Calculated properties

We ran DFT (r2SCAN) on Tl3ScB2O6 (space group P-3m1) and found that its nearest-neighbour B–O distance is 1.38 Å, its nearest-neighbour Sc–O distance is 2.10 Å and its nearest-neighbour Tl–O distance is 2.79 Å.
When GdBa2O4 (space group I4/mmm) is calculated with DFT (r2SCAN), the visible light transmittance of a 10 nm film is 96 %, the bandwidth of hyperbolic dispersion is 0.60 eV and the average interband ε₂ between 800 and 2500 nm is 2.8.
We ran DFT (r2SCAN) on W2Gd2O9 (space group P-1) and found that its pressure derivative of the band gap is -4.4 meV/GPa, its calculated band gap volume deformation potential is 0.51 eV, its calculated aV (lowest direct gap) is 0.57 eV, its fractional change in magnetic moment per fractional change in volume is 0.01 and its bulk modulus B is 116 GPa.
We ran DFT (r2SCAN) on InPtPdY (space group P-3m1) and found that its bandwidth of hyperbolic dispersion is 0.00 eV and its average interband ε₂ between 800 and 2500 nm is 34.